Simulation summary

Q: What does transition-state theory on rev-vdW-DF2//r2SCAN+rVV10 give for the reaction Ru(tmm)(CO)3 → C7H5O3Ru* + H* (by C-H scission; Ru(tmm)(CO)3 = tricarbonyl(trimethylenemethane)ruthenium) at a full inhibitor layer of benzaldehyde (bound by benzaldehyde → C7H5O* + ½ H2; 2.5 per nm²), less one molecule per cell, on clean ruthenium (0001) surface (1.57 nm² cell, gas at 10 Pa) (remark: not checked against measurements; with estimated vibrations)?
A: The Arrhenius activation energy referenced to the adsorbed state at 250 °C is 0.47 eV, the log10 of the forward rate constant from the adsorbed state (s⁻¹) at 250 °C is 7.9, the log10 of the reverse rate constant in s⁻¹ at 250 °C is 9.1 and the log10 γ (γ = reaction probability per collision) at 250 °C is -4.5.

Q: What does transition-state theory on r2SCAN+rVV10 give for the reaction N-H* + BCl3 → N-BCl2* + HCl on NH₂/NH-terminated amorphous Si₃N₄ (4.3 NH₂/nm², 4.3 NH/nm²) (1.16 nm² cell, gas at 10 Pa) (remark: this method missed its lab check on sticking probabilities; includes a surface proton's move; its edge-sharing tetrahedra may be unusually reactive; one patch of a glass that a learned potential made; the slab has a lower form)?
A: The Arrhenius activation energy referenced to the adsorbed state at 250 °C is 0.45 eV, the log₁₀ of the Arrhenius prefactor for the surface reaction starting from the adsorbed state, in s⁻¹, at 250 °C is 12.0 and the log10 of the forward rate constant from the adsorbed state (s⁻¹) at 250 °C is 7.7.

Task: estimate the transition-state theory on r2SCAN+rVV10 result for the reaction Hf(NMe2)4 → HfC8H24N4(H)* (in which the surface's O-H bond parts, with what it took from the surface in brackets; Hf(NMe2)4 = tetrakis(dimethylamido)hafnium) at a full inhibitor layer of acetylacetone (enol) (bound by Hacac + OH* → C5H7O2* + H2O; 3.3 per nm²), less one molecule per cell, on a-HfO₂ (6.7 OH/nm²) (1.19 nm² cell, gas at 10 Pa) (remark: not checked against measurements; from a constrained structure, not a true saddle; one patch of a glass that a learned potential made; the top may be a constrained point on the way into the layer; with estimated vibrations).
Answer: Arrhenius activation energy referenced to the adsorbed state at 250 °C 0.40 eV, log₁₀ of the Arrhenius prefactor for the surface reaction starting from the adsorbed state, in s⁻¹, at 250 °C 8.8, log10 of the forward rate constant from the adsorbed state (s⁻¹) at 250 °C 5.0, log10 of the reverse rate constant in s⁻¹ at 250 °C 11.4 and log10 of the site-normalized forward reaction rate in s⁻¹ at 250 °C, treating the reaction as irreversible -3.8

Task: estimate the transition-state theory on r2SCAN+rVV10 result for the reaction H2 → H* + H* on bare Cu(100) (1.01 nm² cell, gas at 10 Pa) (remark: this method missed its lab check on barriers).
Answer: Arrhenius activation energy referenced to the adsorbed state at 250 °C 0.21 eV, log₁₀ of the Arrhenius prefactor for the surface reaction starting from the adsorbed state, in s⁻¹, at 250 °C 12.0, log10 of the forward rate constant from the adsorbed state (s⁻¹) at 250 °C 10.0, log10 of the reverse rate constant in s⁻¹ at 250 °C 4.1 and log10 γ (γ = reaction probability per collision) at 250 °C -3.9

Task: estimate the transition-state theory on r2SCAN+rVV10 result for the reaction O-H* + TiBr4 → O-TiBr3* + HBr at a full inhibitor layer of (dimethylamino)trimethylsilane (bound by SiMe3(NMe2) + H* → SiC3H9* + C2H7N; 0.7 per nm²) on methylated amorphous SiO2 (a model of SiOCH), with 2.8 Si-CH3 and 1.4 OH per nm² (1.45 nm² cell, gas at 10 Pa) (remark: not checked against measurements; one patch of a glass that a learned potential made; the slab may have a lower form; with estimated vibrations).
Answer: Arrhenius activation energy referenced to the adsorbed state at 400 °C 0.89 eV, log₁₀ of the Arrhenius prefactor for the surface reaction starting from the adsorbed state, in s⁻¹, at 400 °C 13.1, log10 of the forward rate constant from the adsorbed state (s⁻¹) at 400 °C 6.4, log10 of the reverse rate constant in s⁻¹ at 400 °C 8.4, Arrhenius activation energy for product desorption into the gas phase at 400 °C 0.29 eV and lg(A/s⁻¹), desorption of the gaseous product, T = 400 °C 13.7

Task: estimate the transition-state theory on rev-vdW-DF2//r2SCAN+rVV10 result for the reaction Cl* + SiH3Me → H* + SiH2MeCl (SiH3Me = methylsilane) on Si(100)-(2×1):Cl with one Cl per dimer atom (1.18 nm² cell, gas at 10 Pa) (remark: this method missed its lab check on sticking probabilities).
Answer: Arrhenius activation energy referenced to the adsorbed state at 250 °C 1.38 eV, log10 of the forward rate constant from the adsorbed state (s⁻¹) at 250 °C -2.5, log10 of the reverse rate constant in s⁻¹ at 250 °C 0.3 and log10 γ (γ = reaction probability per collision) at 250 °C -16.2

Task: estimate the transition-state theory on HSE06-D3(BJ)//r2SCAN+rVV10 result for the reaction [C2H3O2]* + Mo(CO)6 → [C2H3O2]Mo(CO)5* + CO at a full inhibitor layer of acetic acid (bound by AcOH + OH* → C2H3O2* + H2O; 5.4 per nm²) on a-Al₂O₃ (7.2 OH/nm²) (1.11 nm² cell, gas at 10 Pa) (remark: not checked against measurements; one patch of a glass that a learned potential made; the reference layer relaxed to a lower form; the slab has a lower form; with estimated vibrations).
Answer: Arrhenius activation energy referenced to the adsorbed state at 250 °C 1.29 eV, log10 of the forward rate constant from the adsorbed state (s⁻¹) at 250 °C 0.6, log10 of the reverse rate constant in s⁻¹ at 250 °C 7.0 and log10 γ (γ = reaction probability per collision) at 250 °C -11.6

Task: estimate the transition-state theory on optB88-vdW//r2SCAN+rVV10 result for the reaction O-H* + HfCl4 → O-HfCl3* + HCl at a full inhibitor layer of butanethiol (bound by BuSH + OH* → C4H9S* + H2O; 3.0 per nm²) on hydroxylated monoclinic ZrO₂(-111) with 4.5 bridging OH nm⁻² (1.33 nm² cell, gas at 10 Pa) (remark: not checked against measurements; from a constrained structure, not a true saddle; the products lie above the transition state; with estimated vibrations).
Answer: Arrhenius activation energy referenced to the adsorbed state at 250 °C 1.14 eV, log10 of the forward rate constant from the adsorbed state (s⁻¹) at 250 °C 2.1 and log10 γ (γ = reaction probability per collision) at 250 °C 0.0